tetragonal GaAlSb2 in P-4m2, tetragonal, C-on-Al substitution, ordered structure, atoms exchanged with the bulk elements by r2SCAN+rVV10 with HSE06 band edges (remark: not checked against measurements) → formation energy (EF = Eg/2) 4.50 eV, most stable charge state with the Fermi level at midgap 1 e
single Mn impurity in porous organosilicate glass (SiCOH) with methyl groups numbering two-thirds of the Si atoms, EF at midgap by PBEsol on r2SCAN geometries (remark: not checked against measurements; the glass is a bond-switching model; a higher charge may be more stable; no lower charge was tried) → energetically favored charge state 0.00 e